Simulation summary

DFT-PBEsol predicts that Pu2Au2In (P4/mbm) (remark: not the ground state) has a magnetization M of 2.2 Bohr magnetons per atom.